NaMg2AlSe3S (Cm) / HSE / average volume per atom 25.4 Å³/atom
Hf3Rh2In3 (P31m), V_In[0] defect, calculated in a cell of 48 atoms / GGA-PBEsol / electronic density of states near the Fermi level (within about 0.4 eV) 0.496 states/eV per atom
SiO2 (P6322), Re_Si defect, sublattice concentration 1/12 / LDA (remark: doubtful: it includes the strain energy of another functional's geometry) / substitution energy E_sub 8.13 eV
TaAgPdCu (P4/nmm) / N12 / electronic density of states near the Fermi level (within about 0.4 eV) 0.518 states/eV per atom
Pd3Au8 (C2/m), Ag substituting for Au (site 3 of 4), 1 in 24 / r²SCAN / electronic density of states near the Fermi level (within about 0.4 eV) 0.292 states/eV per atom
CaTi2O4-type MgAl2O4, Se_Al defect, sublattice concentration 1/12 / SCAN+rVV10 (remark: doubtful) / calculated largest gap near E_F 1.714 eV
In2S3 (Pbam), Se_S defect (site 2 of 3), sublattice concentration 1/24 / GW (G0W0@r2SCAN) / calculated largest gap near E_F 2.143 eV / calculated ε(lowest unoccupied) − ε(highest occupied) 2.143 eV; vs measured: undoped In2S3 (β, I41/amd): band gap 2.1 eV (indirect)
TaVW4Mo2 (P-4m2), Nb_Ta defect, sublattice concentration 1/4 / HSE / substitution energy E_sub 0.11 eV
WRu4Al3 (I4/mmm), (100)-oriented surface, 6.4 Å slab / GGA-PBEsol / E_vac − E_F 4.94 eV
CoAg2Cu (Cm), Au_Cu defect, sublattice concentration 1/9 / BEEF-vdW / electronic density of states near the Fermi level (within about 0.4 eV) 0.675 states/eV per atom / electron spin polarization in an energy window around E_F -58.99 % / total spin magnetic moment of the cell 15.07 μB / largest atomic spin magnetic moment 1.764 μB
Sn3Ge4 (C2/m) / MACE-MPA-0 (machine-learned potential) / average volume per atom 28.0 Å³/atom
ZrNbCoSi2 (I-4m2), Fe_Co defect, sublattice concentration 1/5 / mBEEF / electronic density of states near the Fermi level (within about 0.4 eV) 0.561 states/eV per atom / electron spin polarization in an energy window around E_F 5.30 % / total spin magnetic moment of the cell 10.64 μB / largest atomic spin magnetic moment 2.561 μB
Sc4InSnC2 (P-6m2) / vdW-DF3-opt2 (remark: doubtful: it includes the strain energy of another functional's geometry) / formation energy -0.71 eV/atom
A15 Nb3Si, Pd_Nb defect, sublattice concentration 1/24 / LDA / electronic density of states near the Fermi level (within about 0.4 eV) 0.901 states/eV per atom
MgRh2PtB (P4/mmm), P_B defect, sublattice concentration 1/8 / GGA-PBEsol / electronic density of states near the Fermi level (within about 0.4 eV) 0.597 states/eV per atom
CrIr2Rh (I-4m2) / GGA-PBEsol / K_0 324 GPa
Y2ZnAl (Fm-3m) / r2SCAN+D3(BJ)-ATM+SOC / formation energy -0.45 eV/atom
Ca2ScMoO6 (C2/m), Mo-site vanadium, sublattice concentration 1/4 / GGA-PBEsol / electronic density of states near the Fermi level (within about 0.4 eV) 0.354 states/eV per atom / electron spin polarization in an energy window around E_F 36.94 % / total spin magnetic moment of the cell 2.134 μB / largest atomic spin magnetic moment 0.724 μB
Hf5CdSi4 (P4/m), middle dopant pair / LDA / electronic density of states near the Fermi level (within about 0.4 eV) 0.430 states/eV per atom
BeAg2SnSe4 (I-4), (100) surface, 11.8 Å film / r2SCAN+rVV10 (remark: doubtful: it includes the strain energy of another functional's geometry) / surface energy 0.88 J m-2
β-MoSi2 (P6222), Br_Si defect, sublattice concentration 1/18 / GGA-PBEsol / substitution energy E_sub 4.89 eV
ordered Ba0.5Sr0.5 (P-3m1), (10-10)-oriented surface, 3.7 Å slab / LDA / E_vac − E_F 2.47 eV
Cs2PdTeO6 (P-3m1), (11-20)-oriented surface, 9.6 Å slab / vdW-DF2 / ionisation energy 6.29 eV
InSbO3 (R3m), (11-20)-oriented surface, 11.9 Å slab / GGA-PBEsol (remark: doubtful: the cells may differ in a second way, such as a distortion that only some of them made, so their differences needn't come from the stated change) / ionisation energy 6.72 eV
TbPd2Sn, (110)-cut slab, ca. 10 Å thick / GGA-PBEsol / net magnetization 1.48 μ_B/atom
YMn2GeSi, (100)-cut slab, ca. 8 Å thick / AM05 / E_vac − E_F 3.80 eV
Ni3Ge4 (C2/m) / GGA-PBEsol / average volume per atom 13.9 Å³/atom
MgCdZn3Te5 (R3m), (11-20)-oriented surface, 8.8 Å slab / GGA-PBEsol / CBM depth below vacuum 3.53 eV
PdCo2Ge2 (P4/mbm), (100)-oriented surface, 10.2 Å slab / r²SCAN (remark: doubtful) / electronic density of states near the Fermi level (within about 0.2 eV) 0.553 states/eV per atom / electron spin polarization in an energy window around E_F -8.05 % / largest atomic spin magnetic moment 1.760 μB
rh-In2O3, Cu_In defect, 25% Cu doping / r²SCAN / total spin magnetic moment of the cell 2 μB / largest atomic spin magnetic moment 1.017 μB
γ-MnO2 (C2/m), (001)-oriented surface, 6.0 Å slab / r2SCAN+rVV10 (remark: not the ground state) / net magnetization 1.00 μ_B/atom
CuH3NCl (I213), V_Cl[0] defect, calculated in a cell of 48 atoms / r²SCAN / mean outward relaxation of the nearest neighbours around the defect -0.163 angstrom / maximum displacement of a host atom from its unrelaxed position 0.248 angstrom